formula; space group; system; functional; remark; result
CdS; P63mc; inversion domain boundary of the type IDB* on (10-10), under 3% compressive strain along the plane's normal, counting the work against that constant stress; HSE06 on r2SCAN geometries; not checked against measurements; fault energy 118 mJ/m²
AlSb; No. 216; intrinsic stacking fault (ISF) on (111), under 2% tensile biaxial strain in the plane; PBEsol on r2SCAN geometries; not checked against measurements; fault energy 32.5 mJ/m²
ISF on (111) in a chemically disordered fcc Cu₀.₈₃₃Zn₀.₁₆₇ alloy; -; without segregation; DFT (r2SCAN); this method missed its lab check; fault energy 6.7 mJ/m²
ZnTe; No. 216; (111) coherent twin boundary, a rotation twin, with 10×10²⁰ free holes per cm³; LDA on r2SCAN geometries; not checked against measurements; fault energy 12.2 mJ/m²
CdTe; F-43m; intrinsic stacking fault on (111), with 10×10²⁰ free electrons per cm³; LDA on r2SCAN geometries; not checked against measurements; fault energy 26.0 mJ/m²
Ge; Fd-3m; coherent twin boundary on (111), with 10×10²⁰ free holes per cm³; LDA on r2SCAN geometries; not checked against measurements; fault energy 30.3 mJ/m²
Cu3Pd; Pm-3m; superlattice intrinsic stacking fault on (111), with a shift of 1/3[-1-12]; DFT (r2SCAN); this method missed its lab check; fault energy -31.4 mJ/m²
ZnS; No. 216; intrinsic stacking fault (ISF) on (111); DFT (r2SCAN); this method missed its lab check; "fault energy 12.4 mJ/m²; fault energy before relaxation 12.8 mJ/m²"
Pb; No. 225; three-layer twin on (111), both faces together; RPBE on r2SCAN geometries; not checked against measurements; fault energy 42.1 mJ/m²
AlN; No. 186; deformation-type intrinsic stacking fault (I2) on (0001), with 10×10²⁰ free holes per cm³; DFT (r2SCAN); not checked against measurements; fault energy 209 mJ/m²
Ti; No. 194; deformation-type intrinsic stacking fault (I2) on (0001), in a short supercell; PBEsol on r2SCAN geometries; the same calculation in r2SCAN missed its lab check on alloys; fault energy 326 mJ/m²
RhAl; No. 221; antiphase domain boundary on (110), with a shift of 1/2[1-11], after sliding sideways from the ideal structure, under 3% tensile strain along the plane's normal, counting the work against that constant stress; LDA on r2SCAN geometries; the same calculation in r2SCAN missed its lab check; fault energy 491 mJ/m²
Os; No. 194; deformation-type intrinsic stacking fault (I2) on (0001), under 3% tensile strain along the plane's normal, counting the work against that constant stress; PBEsol on r2SCAN geometries; not checked against measurements; fault energy 583 mJ/m²
InN; No. 186; I1 stacking fault on (0001), under 2% compressive biaxial strain in the plane; DFT (r2SCAN); not checked against measurements; fault energy 32.4 mJ/m²
I2 stacking fault on (0001) in a random wurtzite Ga0.833Sc0.167N alloy; -; without segregation; DFT (r2SCAN); this method missed its lab check; fault energy 140 mJ/m²
SiC; F-43m; coherent twin boundary on (111), a rotation twin, under 3% compressive strain along the plane's normal, counting the work against that constant stress; LDA on r2SCAN geometries; not checked against measurements; fault energy -2.0 mJ/m²
HfN; Fm-3m; coherent twin boundary through the anions on (111); LDA on r2SCAN geometries; not checked against measurements; fault energy 1091 mJ/m²
InSb; No. 216; four-layer hexagonal inclusion on (111), both faces together; PBEsol on r2SCAN geometries; not checked against measurements; fault energy 70.2 mJ/m²
BN; No. 216; four-layer hexagonal inclusion on (111), both faces together; DFT (r2SCAN); not checked against measurements; "fault energy 434 mJ/m²; fault energy before relaxation 469 mJ/m²"
ZnSe; No. 216; antiphase domain boundary on (110), after sliding sideways from the ideal structure; HSE06 on r2SCAN geometries; not checked against measurements; fault energy 1985 mJ/m²
intrinsic fault in the stacking of the (111) planes of a random zincblende Ga₀.₂₅Al₀.₇₅P alloy; -; without segregation; HSE06 on r2SCAN geometries; the same calculation in r2SCAN missed its lab check; fault energy 24.0 mJ/m²
GaSb; No. 216; three-layer twin on (111), both faces together; LDA on r2SCAN geometries; not checked against measurements; fault energy 43.5 mJ/m²
C; No. 227; intrinsic stacking fault (ISF) on (111), under 3% compressive strain along the plane's normal, counting the work against that constant stress; DFT (r2SCAN); not checked against measurements; fault energy 548 mJ/m²
ZnO; No. 186; deformation-type intrinsic stacking fault (I2) on (0001), under 2% tensile biaxial strain in the plane; HSE06 on r2SCAN geometries; not checked against measurements; fault energy 117 mJ/m²
CuAu; P4/mmm; antiphase boundary on (111), with a shift of 1/2[10-1]; PBEsol on r2SCAN geometries; the same calculation in r2SCAN missed its lab check; fault energy 61.5 mJ/m²
Si; No. 194; (0001) I3 (T2) stacking fault; LDA on r2SCAN geometries; not checked against measurements; fault energy -74.5 mJ/m²
Cu₃Au; No. 221; (111) superlattice intrinsic stacking fault, with a shift of 1/3[-1-12], under 2% tensile biaxial strain in the plane; DFT (r2SCAN); this method missed its lab check; fault energy 70.0 mJ/m²
Ag; No. 225; three-layer twin on (111), both faces together; LDA on r2SCAN geometries; not checked against measurements; fault energy 29.1 mJ/m²
HfC; No. 225; (111) CTB centred on an anion layer; RPBE on r2SCAN geometries; not checked against measurements; fault energy 1713 mJ/m²
GaN; No. 186; I1 stacking fault on (0001); LDA on r2SCAN geometries; not checked against measurements; fault energy 18.8 mJ/m²
the intrinsic stacking fault on (111) in a random fcc Cu0.75Pt0.25 alloy; -; without segregation; DFT (r2SCAN); this method missed its lab check; fault energy 65.9 mJ/m²
PbTe; No. 225; coherent (111) twin boundary with cations at the boundary plane; LDA on r2SCAN geometries; not checked against measurements; fault energy 202 mJ/m²